Computed values

hydroxylated α-cristobalite SiO2(101) (4.9 single silanols/nm²), reaction O-[C3H9Si]* + MoCl5 → O-MoCl4* + [C3H9Si]Cl at a full inhibitor layer of (dimethylamino)trimethylsilane (bound by SiMe3(NMe2) + H* → SiC3H9* + C2H7N; 2.5 per nm²), 1.63 nm² cell; HSE06-D3(BJ)//r2SCAN+rVV10 (remark: not checked against measurements; a higher saddle may lie on the way); apparent barrier (transition state vs. separated reactants): 2.61 eV; transition-state energy relative to the adsorbed state: 3.21 eV
a-HfO2 with an OH site density of 6.7 sites/nm², reaction O-H* + HfCl4 → O-HfCl3* + HCl at a full inhibitor layer of benzoic acid (bound by PhCOOH + OH* → C7H5O2* + H2O; 5.0 per nm²), less one molecule per cell,, 1.19 nm² cell; optB88-vdW//r2SCAN+rVV10 (remark: not checked against measurements; a higher saddle may lie on the way; a surface atom is drawn up, over an unknown barrier; an unconfirmed saddle; one patch of a glass that a learned potential made; the inhibitors move aside, over an unknown barrier); apparent barrier (transition state vs. separated reactants): 0.14 eV; transition-state energy relative to the adsorbed state: 0.81 eV; change in transition-state energy due to the inhibitor (inhibited − uninhibited, most favorable site on each): 1.63 eV
bare copper(111), reaction [C8H17O3P]H* + HfCp(NMe2)3 → [C8H17O3P]Hf(C5H5)(NMe2)2* + HNMe2 (HfCp(NMe2)3 = (cyclopentadienyl)tris(dimethylamido)hafnium) at a full inhibitor layer of octylphosphonic acid (bound by OctPO3H2 → PC8H18O3* + ½ H2; 5.4 per nm²), less one molecule per cell,, 1.48 nm² cell, gas at 10 Pa; transition-state theory on rev-vdW-DF2//r2SCAN+rVV10 (remark: not checked against measurements; a structure isn't fully relaxed; from a constrained structure, not a true saddle; the final products' energy is unknown; the reference layer relaxed to a lower form; the top may be a constrained point on the way into the layer; with estimated vibrations); log10 of net reaction events per site per second at 150 °C, disregarding competing reactions: -47.9; log10 of net reaction events per site per second at 250 °C, disregarding competing reactions: -39.3; log10 of net reaction events per site per second at 350 °C, disregarding competing reactions: -33.4
clean (100) surface of TiN, trimethylgallium adsorbed on a full inhibitor layer of aniline (bound by aniline → C6H6N* + ½ H2; 4.5 per nm²), 1.78 nm² cell; transition-state theory on r2SCAN+rVV10 (remark: not checked against measurements; with estimated vibrations); Ea(molecular desorption, 250 °C) in the Arrhenius rate law: 0.38 eV; log10 of the prefactor of molecular desorption in s⁻¹ at 250 °C: 16.1; log10 of the rate coefficient for molecular desorption in s⁻¹ at 150 °C: 11.5; log10 of the rate coefficient for molecular desorption in s⁻¹ at 250 °C: 12.4; log10 of the rate coefficient for molecular desorption in s⁻¹ at 350 °C: 13.0